DFT results

According to HISS, substitutional Zr on the Ti site in SnB2TiO6 (space group R-3, #148) (on 1 of 4 sublattice sites) (remark: doubtful: the cells may differ in a second way, such as a distortion that only some of them made, so their differences needn't come from the stated change) has a computed largest energy gap near the Fermi level of 4.045 eV and a computed HOMO-LUMO gap of 4.045 eV. According to r²SCAN, substitutional Hf on the Nb site (next to 4 Mo and 4 Rh) in RhMo3Nb4 (space group Pmmm, #47) (on 1 of 16 sublattice sites) has a density of electronic states g(E) within roughly 0.4 eV on either side of the Fermi level of 0.621 states/eV per atom.